Computed values

With r2SCAN meta-GGA, we obtain for Li2Sn(OH)6 [P2_1/c, No. 14] an electron effective mass along [010] of 0.48 m₀, an effective electron mass at 2° to the a direction of 0.50 m₀ and an electron mass 2° off the ab-plane normal of 0.54 m₀.
With r2SCAN meta-GGA, we obtain for Mg2CoNi2Zn5 [P4/mbm] an average Bader volume of Mg of 5.9 Å³, an average Bader volume of Co of 15.2 Å³, an average Bader volume of Ni of 16.6 Å³ and an average Bader volume of Zn of 16.0 Å³.
With r2SCAN meta-GGA, we obtain for Y2PdAl [P4/mmm] an Im ε_inter at ħω = 0.5 eV of 62, an Im ε_inter at ħω = 0.75 eV of 43, an Im ε_inter at ħω = 1 eV of 35, an Im ε_inter at ħω = 1.25 eV of 25, an Im ε_inter at ħω = 1.5 eV of 21 and an Im ε_inter at ħω = 2 eV of 17.
With r2SCAN meta-GGA, we obtain for CaGeSi [R-3m, No. 166] a N_3d(EF) of Ca in states/(eV·Ca atom) of 0.27, a N_4s(EF) of Ge in states/(eV·Ge atom) of 0.020, a N_4p(EF) of Ge in states/(eV·Ge atom) of 0.066 and a N_3p(EF) of Si in states/(eV·Si atom) of 0.075.
With r2SCAN meta-GGA, we obtain for Ti4Mn3Al [P4/mmm] a Ti 3d PDOS per atom integrated over occupied states of 3.0, an EF-referenced center of mass of the occupied Ti 3d partial DOS of -1.80 eV, a Mn 3d PDOS per atom integrated over occupied states of 5.9, an EF-referenced center of mass of the occupied Mn 3d partial DOS of -1.76 eV, an Al 3p PDOS per atom integrated over occupied states of 2.6 and an EF-referenced center of mass of the occupied Al 3p partial DOS of -2.88 eV.
Calculations on Gd2Zn6Ge3 [P-62m, No. 189] with r2SCAN meta-GGA yield a maximum sphere-projected spin moment of 7.11 μB and a total energy of the lowest non-AM ordering minus that of the lowest AM ordering of -3.3 meV per magnetic atom.
Calculations on Cs2KReO4 [I-4, No. 82] with r2SCAN meta-GGA yield a computed smallest direct gap including spin–orbit coupling (SOC) of 2.20 eV.
Calculations on Bi6MgO4(PO4)4 [P-1, No. 2] with r2SCAN meta-GGA yield an elastic constant C11 of 131 GPa, an elastic constant C12 of 38.7 GPa, an elastic constant C13 of 41.4 GPa, an elastic constant C22 of 154 GPa, an elastic constant C23 of 51.7 GPa and an elastic constant C33 of 99.0 GPa.
With r2SCAN meta-GGA, we obtain for MgPtSn [Pnma, No. 62] an Im ε_inter at ħω = 0.5 eV of 63, an Im ε_inter at ħω = 0.75 eV of 64, an Im ε_inter at ħω = 1 eV of 36, an Im ε_inter at ħω = 1.25 eV of 27, an Im ε_inter at ħω = 1.5 eV of 22 and an Im ε_inter at ħω = 2 eV of 15.
With r2SCAN+rVV10, we obtain for La4SbAsTe2 [P2/m] an E_f of -1.80 eV/atom.
Calculations on Fr2HgPo2 [C2/m, No. 12] with r2SCAN+rVV10 yield an energy separation between the two highest valence bands of 0.20 eV.
With HSE06 hybrid DFT, we obtain for Cs2K3NpO6 [C2/m] a computed energy band gap of 3.29 eV.